Computed values

crystal	functional	remark	formation energy (against CH4(g), H2O(g) and H2(g)) [eV]
adsorbed CC(O)CC(O)O on Ir(100)	RPBE//rev-vdW-DF2	the same calculation in rev-vdW-DF2 missed its lab check	7.53